When LaYSc<sub>2</sub>O<sub>6</sub> [No. 187] (+2% [1-100] uniaxial strain) is calculated with PBE, the E<sub>strain</sub> is 2.532 meV per atom and the uniaxial stress (+ tensile, − compressive) is 2.919 GPa.
When HfZrO<sub>4</sub> [No. 115] (+2.4% [001] uniaxial strain) is calculated with revPBE, the E<sub>strain</sub> is 4.316 meV per atom and the uniaxial stress (+ tensile, − compressive) is 4.759 GPa.
We ran PET-OMat-S (machine-learned potential) on TiMo2Ni9 [R3m] (-0.5% uniaxial strain along [0001]) and found that its E<sub>strain</sub> is 0.252 meV per atom and its uniaxial stress (+ tensile, − compressive) is -1.349 GPa.
We ran MACE-MPA-0 (machine-learned potential) on SiO<sub>2</sub> [No. 180] ((10-10) in-plane biaxial strain of +2%, no out-of-plane cell relaxation) and found that its E<sub>strain</sub> is 10.93 meV per atom and its mean in-plane stress σ<sub>∥</sub> (positive = tensile) is 6.055 GPa.
When Fe<sub>2</sub>Co<sub>2</sub>PtNi [No. 99] (+3.6% (001) biaxial strain) is calculated with PBE (remark: doubtful), the E<sub>strain</sub> is 15.21 meV per atom.
We ran SevenNet-0 (machine-learned potential) on Mg<sub>3</sub>Al<sub>2</sub>N<sub>4</sub> [No. 15] (+1% (100) biaxial strain) and found that its E<sub>strain</sub> is 1.561 meV per atom and its mean in-plane stress σ<sub>∥</sub> (positive = tensile) is 2.213 GPa.
When HgZnSe<sub>2</sub> [No. 156] (shear strain of +1.5% between the [11-20] and [1-100] directions) is calculated with PBEsol, the E<sub>strain</sub> is 0.273 meV per atom and the stress in shear is 0.245 GPa.
We ran PET-OMAD-S (machine-learned potential) on Ga2AlBAs4 [P3m1] (-4.5% uniaxial strain along [1-100], other dimensions held) and found that its E<sub>strain</sub> is 17.52 meV per atom and its uniaxial stress (+ tensile, − compressive) is -6.286 GPa.
We ran rigid-ion Morse (force field) on cubic SrTiO<sub>3</sub> [No. 221] (uniaxial [110] strain of +2.4%, laterally clamped) and found that its E<sub>strain</sub> is 6.499 meV per atom and its uniaxial stress (+ tensile, − compressive) is 6.999 GPa.
When Te<sub>5</sub>Se<sub>7</sub> [No. 1] (-2% (001) biaxial strain) is calculated with PBEsol, the E<sub>strain</sub> is 4.343 meV per atom and the mean in-plane stress σ<sub>∥</sub> (positive = tensile) is -1.200 GPa.
When AgCuS<sub>2</sub> [No. 14] (+1.5% (001) biaxial strain) is calculated with PET-OMat-S (machine-learned potential) (remark: doubtful: it relaxed to a cell whose proportions differ from the given one's by over 8%), the E<sub>strain</sub> is 1.933 meV per atom and the mean in-plane stress σ<sub>∥</sub> (positive = tensile) is 1.081 GPa.
We ran PET-MAD-S 1.6 (machine-learned potential) on B2NP [R3m] (+1% biaxial strain in the (0001) plane) and found that its E<sub>strain</sub> is 2.460 meV per atom and its mean in-plane stress σ<sub>∥</sub> (positive = tensile) is 4.554 GPa.
We ran PBE on Zr<sub>2</sub>Nb<sub>3</sub>C<sub>2</sub>N<sub>3</sub> [No. 8] (+3% [100] uniaxial strain) (remark: doubtful: it includes the strain energy of another functional's geometry) and found that its E<sub>strain</sub> is 2.723 meV per atom.
When cubic Ag2O [Pn-3m] (-0.8% biaxial strain in the (001) plane) is calculated with PBEsol, the E<sub>strain</sub> is 0.031 meV per atom and the mean in-plane stress σ<sub>∥</sub> (positive = tensile) is -0.045 GPa.
When Rb<sub>2</sub>SnF<sub>6</sub> [No. 147] (shear strain of +5.4% between the [0001] and [1-100] directions) is calculated with PET-OMat-S (machine-learned potential), the E<sub>strain</sub> is 1.316 meV per atom and the stress in shear is 0.419 GPa.
When β-In2Se3 [R-3m] (+1.5% biaxial strain in the (0001) plane) is calculated with PBE+D3(BJ), the E<sub>strain</sub> is 3.464 meV per atom and the mean in-plane stress σ<sub>∥</sub> (positive = tensile) is 1.571 GPa.
We ran PBE on GeSi<sub>3</sub> [No. 31] (+3% (010) biaxial strain) and found that its E<sub>strain</sub> is 21.54 meV per atom and its mean in-plane stress σ<sub>∥</sub> (positive = tensile) is 5.186 GPa.
When MgCdZn<sub>4</sub>O<sub>6</sub> [No. 10] (-1.6% (001) biaxial strain) is calculated with PBE, the E<sub>strain</sub> is 5.456 meV per atom and the mean in-plane stress σ<sub>∥</sub> (positive = tensile) is -4.971 GPa.
We ran PET-MAD-S 1.6 (machine-learned potential) on Ge<sub>3</sub>Si<sub>3</sub>N<sub>8</sub> [No. 44] (+1.5% (001) biaxial strain) and found that its E<sub>strain</sub> is 6.066 meV per atom and its mean in-plane stress σ<sub>∥</sub> (positive = tensile) is 7.023 GPa.
When α-Ga<sub>2</sub>O<sub>3</sub> (+2.4% (0001) biaxial strain) is calculated with GFN1-xTB (tight binding), the E<sub>strain</sub> is 10.55 meV per atom and the mean in-plane stress σ<sub>∥</sub> (positive = tensile) is 6.566 GPa.
When AsI<sub>3</sub> [No. 148] (+0.8% [1-100] uniaxial strain) is calculated with rev-vdW-DF2, the E<sub>strain</sub> is 0.197 meV per atom and the uniaxial stress (+ tensile, − compressive) is 0.243 GPa.
When CsNaF<sub>2</sub> [No. 166] (+1% (0001) biaxial strain) is calculated with PBE, the E<sub>strain</sub> is 0.376 meV per atom and the mean in-plane stress σ<sub>∥</sub> (positive = tensile) is 0.503 GPa.
We ran SevenNet-0 (machine-learned potential) on MoCoCu2 [Amm2] (+3% uniaxial strain along [100]) and found that its E<sub>strain</sub> is 6.457 meV per atom and its uniaxial stress (+ tensile, − compressive) is 5.346 GPa.
When CsH2PO4 [P21/m] (-4.5% uniaxial strain along [001], other dimensions held) is calculated with AM05, the E<sub>strain</sub> is 3.860 meV per atom and the uniaxial stress (+ tensile, − compressive) is -2.109 GPa.
We ran SevenNet-l3i5 (machine-learned potential) on WGeSi [No. 38] (-1% [010] uniaxial strain) and found that its E<sub>strain</sub> is 1.400 meV per atom and its uniaxial stress (+ tensile, − compressive) is -3.135 GPa.
When Zn2SnGeO6 [R3] (+3% biaxial strain in the (0001) plane, other dimensions held) is calculated with r2SCAN, the E<sub>strain</sub> is 29.17 meV per atom and the mean in-plane stress σ<sub>∥</sub> (positive = tensile) is 14.12 GPa.
We ran PET-OMat-S (machine-learned potential) on HfVO<sub>4</sub> [No. 4] ((010) in-plane biaxial strain of +3%, no out-of-plane cell relaxation) and found that its E<sub>strain</sub> is 25.17 meV per atom and its mean in-plane stress σ<sub>∥</sub> (positive = tensile) is 10.74 GPa.
When MgCdZn<sub>2</sub>O<sub>4</sub> [No. 6] (+1.2% [010] uniaxial strain) is calculated with PBE, the E<sub>strain</sub> is 0.556 meV per atom and the uniaxial stress (+ tensile, − compressive) is 1.200 GPa.
We ran Stillinger-Weber (force field) on a sheet of MoSe<sub>2</sub> (uniaxial strain ε<sub>yy</sub> = +1.2%, y in-plane and ⊥ shortest lattice vector) and found that its E<sub>strain</sub> is 1.451 meV per atom and its uniaxial membrane stress (negative in compression) is 1.222 N/m.
We ran LDA on trigonal Se [P3221] (-1.2% biaxial strain in the (0001) plane) and found that its E<sub>strain</sub> is 1.612 meV per atom and its mean in-plane stress σ<sub>∥</sub> (positive = tensile) is -0.621 GPa.
We ran rigid-ion Morse (force field) on rhombohedral BaTiO<sub>3</sub> (-2% (0001) biaxial strain) (remark: doubtful) and found that its E<sub>strain</sub> is 12.83 meV per atom and its mean in-plane stress σ<sub>∥</sub> (positive = tensile) is -8.306 GPa.
When InGa<sub>2</sub>AlO<sub>6</sub> [No. 146] (-0.5% (0001) biaxial strain) is calculated with MACE-MPA-0+D3(BJ) (machine-learned potential), the E<sub>strain</sub> is 0.668 meV per atom and the mean in-plane stress σ<sub>∥</sub> (positive = tensile) is -2.138 GPa.